We ran HSE06 + SOC on the Hg0.5Zn0.5S/ZnSe0.9375Te0.0625 heterojunction, strained to Zn0.1875Mg0.8125S (110) and found that its conduction band lineup (second layer measured from the first layer) is 1.005 eV, its valence band lineup (first layer measured from the second layer) is -0.398 eV, its calculated band gap of the first layer is 1.586 eV and its calculated band gap of the second layer is 2.193 eV.

We ran r2SCAN meta-GGA on a ScSi/Si(111) Schottky junction and found that its interface energy is 1.04 J/m2.

When a RuGa/GaN(0001) Schottky junction is calculated with r2SCAN meta-GGA, the interface energy is 1.62 J/m2.

When Ta2Te3(20-1) [C2/m] deposited on HfO2(100) [P42/nmc] is calculated with r2SCAN+rVV10 (remark: this method failed a lab check: work of separation), the W_sep is 0.42 J/m2.

We ran r2SCAN with HSE06 band edges on a CoSi2/Si(100) Schottky junction, with C segregation (remark: this method failed its lab check) and found that its electron injection barrier is 0.62 eV and its hole injection barrier is 0.50 eV.

We ran r2SCAN with HSE06 band edges on Pd2As on GaN(000-1) (remark: this method failed its lab check) and found that its electron injection barrier is 2.55 eV and its hole injection barrier is 0.60 eV.

When MgGeAs2(100) [I-42d] deposited on CdSnP2(100) [I-42d], lattice match 2 is calculated with r2SCAN+rVV10, the W_sep is 2.63 J/m2, the shortest interatomic distance across the interface is 2.38 Å and the interfacial dipole is 0.21 eV.

When the SnSe(010) [Cmcm]/BeO(10-10) [P63mc] interface is calculated with r2SCAN+rVV10 with HSE06 band edges, the valence band lineup (film measured from the substrate) is 4.31 eV and the conduction band lineup (film measured from the substrate) is -4.80 eV.